Compound & Symmetry & Case & Theory & Remark & m$_h$* (harmonic average over directions) [m_e] \\
\hline
trigonal Yb$_2$O$_2$Te & P$\bar{3}$m1 & at a pressure of 3 GPa & r²SCAN-L & 4f levels left out & 0.378 \\